Simulation summary

orthorhombic Cu3GeIn2 [Amm2, no. 38] was studied in DFT (r2SCAN), where its density of states within about 0.2 eV of the Fermi energy equals 0.343 states/eV per atom. monoclinic CFe2Ge2LaY [Cm, no. 8] (under uniaxial strain of +1% in the [100] direction, other dimensions fixed) was studied in DFT (r2SCAN), where its density of states within about 0.2 eV of the Fermi energy equals 0.505 states/eV per atom, its strain energy Es equals 1.160 meV atom⁻¹ and its uniaxial stress (+ tensile, − compressive) equals 2.253 GPa.